Simulation summary

Q: What does DFT (LDA) give for Zr$_2$Sn (Pnma)?
A: The formation energy is -0.56 eV per atom.

Task: estimate the MACE-MPA-0 (machine-learned potential) result for Ba$_2$BiPbS$_6$ (P4/mmm).
Answer: formation energy -0.78 eV per atom

Q: What does DFT-PBEsol give for La$_2$Rh$_4$FeAs$_3$ (P-4m2)?
A: The formation energy is -0.85 eV per atom.

Task: estimate the HSE06+D3(BJ) result for C10H6Cl2CuI4N2 (P-1) (remark: doubtful: it includes the strain energy of another functional's geometry).
Answer: formation energy -0.05 eV per atom

Q: What does hybrid DFT (HSE06) give for Ca2PtNiO6 (R-3) (remark: doubtful: it includes the strain energy of another functional's geometry)?
A: The formation energy is -1.56 eV per atom.

Q: What does r²SCAN-L give for Ti$_2$ZrSe$_2$Te$_4$ (P3m1) (remark: doubtful: it includes the strain energy of another functional's geometry)?
A: The formation energy is -0.85 eV per atom.

Q: What does DFT-PBEsol give for ZrRh5 (Cmmm)?
A: The formation energy is -0.42 eV per atom.

Task: estimate the rSCAN result for HfSi (Fm-3m) (remark: doubtful: it includes the strain energy of another functional's geometry).
Answer: formation energy -0.63 eV per atom
As measured, HfSi (Pnma) has a formation enthalpy of -142 kJ/mol (298 K).

Q: What does DFT-PBEsol give for LaBiIn$_2$O$_6$ (Pmn2$_1$)?
A: The formation energy is -2.04 eV per atom.

Task: estimate the DFT (LDA) result for ordered WTe$_{1.75}$Se$_{0.25}$ (Cm) (remark: doubtful: it includes the strain energy of another functional's geometry).
Answer: formation energy -0.15 eV per atom

Q: What does DFT (r2SCAN) give for Ca$_2$MnS$_3$ (P-3m1) (remark: not the ground state)?
A: The formation energy is -1.97 eV per atom.

Q: What does r²SCAN+D3(BJ) give for Ta$_2$Pt$_3$S$_6$Se$_4$ (P3m1)?
A: The formation energy is -0.70 eV per atom.

Task: estimate the MACE-MPA-0 (machine-learned potential) result for La$_3$B$_2$C$_2$As$_2$ (C2/m).
Answer: formation energy -0.53 eV per atom

Task: estimate the DFT (r2SCAN) result for Zr$_2$In$_2$C (R-3m).
Answer: formation energy -0.67 eV per atom

Task: estimate the r²SCAN+D3(BJ) result for TaW$_3$S$_4$Te$_4$ (Pm).
Answer: formation energy -0.56 eV per atom

Task: estimate the PET-OMat-S (machine-learned potential) result for IrAu5 (C2/m).
Answer: formation energy 0.17 eV per atom

Task: estimate the hybrid DFT (HSE06) result for Cu$_3$Bi (Pmmn) (remark: doubtful: it includes the strain energy of another functional's geometry).
Answer: formation energy 0.09 eV per atom

Q: What does DFT (r2SCAN) give for WAu$_5$ (P-62m)?
A: The formation energy is 0.32 eV per atom.

Task: estimate the hybrid DFT (HSE06) result for ordered SnS$_{0.5}$Se$_{1.5}$ (Pmm2) (remark: doubtful: it includes the strain energy of another functional's geometry).
Answer: formation energy -0.10 eV per atom

Q: What does DFT (r2SCAN) give for CuFe2IO6 (R3) (remark: not the ground state)?
A: The formation energy is -0.85 eV per atom.

Task: estimate the DFT (r2SCAN) result for Sr$_2$UCoO$_6$ (Fm-3m).
Answer: formation energy -2.86 eV per atom

Q: What does DFT-PBEsol give for Cr3Ge (P63/mmc)?
A: The formation energy is 0.01 eV per atom.

Q: What does DFT-PBEsol give for Cd$_5$Be$_3$S$_7$Te (Cm)?
A: The formation energy is -0.66 eV per atom.

Task: estimate the DFT-PBEsol result for Ag$_3$TlGa$_2$S$_6$ (I-4).
Answer: formation energy -0.40 eV per atom

Task: estimate the hybrid DFT (HSE06) result for ordered Mg$_{0.5}$Zn$_{0.5}$SnP$_2$O$_8$ (C2/m) (remark: doubtful: it includes the strain energy of another functional's geometry).
Answer: formation energy -2.24 eV per atom

Q: What does rev-vdW-DF2 give for ZrPtSnSe$_6$ (P3m1)?
A: The formation energy is -0.69 eV per atom.

Task: estimate the hybrid DFT (HSE06) result for PdTa2Te5Se (Cm) (remark: doubtful: it includes the strain energy of another functional's geometry).
Answer: formation energy -0.52 eV per atom

Task: estimate the DFT (r2SCAN) result for Ba$_4$Ga$_3$Ge (Pmm2).
Answer: formation energy -0.52 eV per atom

Task: estimate the r²SCAN+rVV10 result for Ir$_2$CoAl$_4$ (P4/mmm).
Answer: formation energy -0.79 eV per atom

Task: estimate the DFT-PBEsol result for ScPtCuSn (F-43m).
Answer: formation energy -0.71 eV per atom

Q: What does DFT (r2SCAN) give for ordered Ba$_{0.5}$Ca$_{0.5}$Mn$_2$As$_2$ (Pm) (remark: not the ground state; doubtful)?
A: The formation energy is -0.72 eV per atom.

Task: estimate the DFT (r2SCAN) result for LiTiPtGa (P-43m).
Answer: formation energy -0.61 eV per atom